First-principles data

Formula, Space group, System, Functional, Remark, Result
Ge₇Si₅C₂, No. 160, -, HSE06 hybrid DFT, -, density of states within about 0.4 eV of the Fermi level 0.044 states/eV per atom
IrRu4Ni3, P2/m, -, HSE06 hybrid DFT, -, density of states within about 0.4 eV of the Fermi level 0.829 states/eV per atom
LaHfRh2, P4/mmm, "neutral Hf vacancy, 32-atom cell", HSE06 hybrid DFT, -, density of states within about 0.4 eV of the Fermi level 0.577 states/eV per atom
La5As4Sb, Immm, "neutral As vacancy (site 2 of 2), 50-atom cell", r2SCAN meta-GGA, -, density of states within about 0.4 eV of the Fermi level 0.198 states/eV per atom
InBi, No. 129, "Se substitutional on In, site fraction 1/16", HSE06 hybrid DFT, -, density of states within about 0.4 eV of the Fermi level 0.329 states/eV per atom
Sc3Sb2Te, P63/mmc, -, DFT (PBEsol), -, density of states within about 0.4 eV of the Fermi level 0.406 states/eV per atom
HfZrTiN₃, No. 10, -, DFT (PBEsol), -, density of states within about 0.4 eV of the Fermi level 0.340 states/eV per atom
Ta₃W₁₃, No. 38, "neutral Ta-site vacancy (next to 1 Ta and 7 W), 32-atom supercell", DFT (PBEsol), -, density of states within about 0.4 eV of the Fermi level 0.504 states/eV per atom
IrAu₈, No. 139, -, HSE06 hybrid DFT, -, density of states within about 0.4 eV of the Fermi level 0.399 states/eV per atom
Co₄CuAl₅, No. 123, -, BEEF-vdW, -, density of states within about 0.4 eV of the Fermi level 0.431 states/eV per atom
Zr₂In₃, No. 83, -, r2SCAN meta-GGA, -, density of states within about 0.4 eV of the Fermi level 0.464 states/eV per atom
NbNi2, Fd-3m, -, r²SCAN+rVV10, -, density of states within about 0.4 eV of the Fermi level 1.373 states/eV per atom
ScHfPt₆, No. 123, -, MS0, -, density of states within about 0.4 eV of the Fermi level 0.433 states/eV per atom
Co₂AgCu₄, No. 160, "Fe substitutional on Co (site 1 of 2), 12.5% Fe doping", DFT (PBEsol), -, density of states within about 0.4 eV of the Fermi level 0.710 states/eV per atom; spin polarisation near the Fermi level -51.65 %; net spin moment of the cell 13.8 μB; largest spin moment on one atom 2.722 μB
TaW7, P-4m2, "Zr substituting for Ta, 1 in 4", DFT (PBEsol), -, density of states within about 0.4 eV of the Fermi level 0.546 states/eV per atom
HfZr2TaN4, P3m1, "neutral Hf vacancy, 32-atom cell", HSE06 hybrid DFT, -, density of states within about 0.4 eV of the Fermi level 0.175 states/eV per atom
Y₃PdZn₂, No. 123, "neutral N interstitial, 24-atom supercell", HSE06 hybrid DFT, -, density of states within about 0.4 eV of the Fermi level 0.510 states/eV per atom
AgCu9, P4/m, -, SOGGA, -, density of states within about 0.4 eV of the Fermi level 0.283 states/eV per atom
Mg₄Au₅Al, No. 123, "neutral B interstitial, 40-atom supercell", BEEF-vdW, -, density of states within about 0.4 eV of the Fermi level 0.267 states/eV per atom
Nb₂WAlC₂, No. 156, "Mo substitutional on W (3-fold site), site fraction 1/8", HSE06 hybrid DFT, "doubtful: the cells may differ in a second way, such as a distortion that only some of them made, so their differences needn't come from the stated change", density of states within about 0.4 eV of the Fermi level 0.321 states/eV per atom
ZrTiSe2Te2, -, "P substituting for Te (site 4 of 4) in a sheet, 1 in 12", r2SCAN meta-GGA, -, density of states within about 0.4 eV of the Fermi level 0.199 states/eV per atom
ZrB₂, No. 164, -, HSE06 hybrid DFT, -, density of states within about 0.4 eV of the Fermi level 0.077 states/eV per atom
Lu2Ir2O7, Fd-3m, "neutral O vacancy (next to 2 Ir), 44-atom cell", r²SCAN+rVV10, -, density of states within about 0.4 eV of the Fermi level 0.468 states/eV per atom
TaW₆Al, No. 123, "neutral Ta-site vacancy, 32-atom supercell", DFT (PBEsol), -, density of states within about 0.4 eV of the Fermi level 0.738 states/eV per atom
WTiIr₂O₈, No. 35, "neutral Ir-site vacancy (site 2 of 2), 24-atom supercell", DFT (PBEsol), -, density of states within about 0.4 eV of the Fermi level 0.396 states/eV per atom
α-Ta2C, P-3m1, "Cl substituting for C, 25% Cl", r²SCAN+D3(BJ)-ATM, -, density of states within about 0.4 eV of the Fermi level 0.449 states/eV per atom
Ti₃Co₂Ga₃, No. 157, "neutral Ga-on-Ti antisite, 24-atom supercell", DFT-LDA, -, density of states within about 0.4 eV of the Fermi level 0.630 states/eV per atom
CaMg₁₁Pd, No. 12, -, HISS, -, density of states within about 0.4 eV of the Fermi level 0.403 states/eV per atom
NiIn₆, No. 123, "Pb substitutional on In (site 3 of 3), site fraction 1/24", BEEF-vdW, -, density of states within about 0.4 eV of the Fermi level 0.499 states/eV per atom
W₃MoSi₈, No. 65, -, DFT (PBEsol), -, density of states within about 0.4 eV of the Fermi level 0.130 states/eV per atom
Ti₂NbCN₂, No. 107, "neutral N-site vacancy (next to 4 Nb and 2 Ti), 54-atom supercell", DFT (PBEsol), -, density of states within about 0.4 eV of the Fermi level 0.365 states/eV per atom
WMo5N3, P3m1, -, HISS, -, density of states within about 0.4 eV of the Fermi level 0.409 states/eV per atom